| Formula | Symmetry | Case | Theory | Result |
|---|---|---|---|---|
| Ir5Ni | P-6m2 | - | vdW-DF-cx | D(E) averaged from about 0.2 eV below to about 0.2 eV above E_F 1.287 states/eV per atom |
| Zn2LaMg2 | I4/mmm | under biaxial strain of -1% in the (110) plane | DFT-PBEsol | D(E) averaged from about 0.2 eV below to about 0.2 eV above E_F 0.876 states/eV per atom; ΔE vs. the undeformed cell 1.457 meV atom⁻¹; average in-plane stress (tensile positive) -1.036 GPa |
| AuIrSr2C | P4/mmm | - | MS0 | D(E) averaged from about 0.2 eV below to about 0.2 eV above E_F 0.339 states/eV per atom |
| WC-type ruthenium monoboride | - | under biaxial strain of -1% in the (10-10) plane | AM05 | D(E) averaged from about 0.2 eV below to about 0.2 eV above E_F 0.272 states/eV per atom; average band velocity magnitude at E_F 6.715 10⁵ m/s; ΔE vs. the undeformed cell 4.771 meV atom⁻¹; average in-plane stress (tensile positive) -7.575 GPa |
| LuOsSi3 | I4mm | - | DFT-HSE06 | D(E) averaged from about 0.2 eV below to about 0.2 eV above E_F 0.318 states/eV per atom; Voigt–Reuss–Hill shear modulus 55.21 GPa; VRH Young's modulus 146.5 GPa; elastic stiffness c11 186.5 GPa; elastic stiffness c12 108.0 GPa; elastic stiffness c13 110.1 GPa |
| SnIrCoMn | Pmmm | - | PBEsol+SOC | D(E) averaged from about 0.2 eV below to about 0.2 eV above E_F 0.694 states/eV per atom; largest local magnetic moment (spin contribution) 3.363 μB; maximum absolute local orbital moment 0.054 μB |
| FeCrB2 | Amm2 | - | DFT-r2SCAN | D(E) averaged from about 0.2 eV below to about 0.2 eV above E_F 0.356 states/eV per atom; average band velocity magnitude at E_F 3.518 10⁵ m/s; spin polarization near the Fermi level -21.85 %; largest local magnetic moment (spin contribution) 2.047 μB |
| W2PtPd3 | Pmm2 | - | DFT-HSE06 | D(E) averaged from about 0.2 eV below to about 0.2 eV above E_F 0.404 states/eV per atom |
| Ir2Te | P63/mmc | - | SOGGA | D(E) averaged from about 0.2 eV below to about 0.2 eV above E_F 0.967 states/eV per atom |
| Ca2NiPtIn4 | Amm2 | - | optB88-vdW | D(E) averaged from about 0.2 eV below to about 0.2 eV above E_F 0.428 states/eV per atom |
| GaAu2CdBa | I-4m2 | - | DFT (LDA) | D(E) averaged from about 0.2 eV below to about 0.2 eV above E_F 0.531 states/eV per atom |
| C54 TiSi2 | Fddd | -2.4% biaxial strain in the (001) plane | DFT (LDA) | D(E) averaged from about 0.2 eV below to about 0.2 eV above E_F 0.371 states/eV per atom |
| NbRu2Ga | Fm-3m | on the lattice of VRu2Ga | TM | D(E) averaged from about 0.2 eV below to about 0.2 eV above E_F 0.068 states/eV per atom |
| niobium gallium carbide MAX phase | - | - | DFT-HSE06 | D(E) averaged from about 0.2 eV below to about 0.2 eV above E_F 0.339 states/eV per atom |
| Mg2YZn4 | I4/mmm | - | rVV10 | D(E) averaged from about 0.2 eV below to about 0.2 eV above E_F 0.390 states/eV per atom |
| B11 AuTi | - | +2.4% strain applied along the [001] axis | DFT (LDA) | D(E) averaged from about 0.2 eV below to about 0.2 eV above E_F 0.508 states/eV per atom; average band velocity magnitude at E_F 4.420 10⁵ m/s; ΔE vs. the undeformed cell 3.633 meV atom⁻¹; uniaxial stress (tension positive) 2.897 GPa |
| Nb3Hf | P4/mmm | - | PBEsol+SOC | D(E) averaged from about 0.2 eV below to about 0.2 eV above E_F 1.708 states/eV per atom; average band velocity magnitude at E_F 4.123 10⁵ m/s |
| GaNb8 | Fmmm | - | r2SCAN+D3(BJ) | D(E) averaged from about 0.2 eV below to about 0.2 eV above E_F 0.865 states/eV per atom |
| NiAgP | F-43m | constrained to the CuNiP lattice | DFT-PBEsol | D(E) averaged from about 0.2 eV below to about 0.2 eV above E_F 0.508 states/eV per atom; average band velocity magnitude at E_F 7.248 10⁵ m/s; largest local magnetic moment (spin contribution) 0.000 μB; orientationally averaged unscreened plasma frequency 7.712 eV; bulk resistivity × MFP, directional mean 6.219 10⁻¹⁶ Ω m² |
| L12 Cu3Ag | Pm-3m | constrained to the PdCu3 lattice | DFT-r2SCAN | D(E) averaged from about 0.2 eV below to about 0.2 eV above E_F 0.315 states/eV per atom |
| AlNiRuMg | F-43m | - | DFT-PBEsol | D(E) averaged from about 0.2 eV below to about 0.2 eV above E_F 0.397 states/eV per atom; average band velocity magnitude at E_F 5.833 10⁵ m/s; Voigt–Reuss–Hill shear modulus 87.65 GPa; VRH Young's modulus 221.5 GPa; elastic stiffness c11 246.5 GPa; elastic stiffness c12 110.9 GPa |
| Al2Pt3Sc | P4/mmm | - | OFR2 | D(E) averaged from about 0.2 eV below to about 0.2 eV above E_F 0.405 states/eV per atom |
| Al4Pt2Ru | R-3m | +2% strain applied along the [0001] axis | DFT (LDA) | D(E) averaged from about 0.2 eV below to about 0.2 eV above E_F 0.256 states/eV per atom |
| NiCuSb | P4/nmm | constrained to the RhNiSb lattice | r2SCAN+rVV10 | D(E) averaged from about 0.2 eV below to about 0.2 eV above E_F 0.634 states/eV per atom |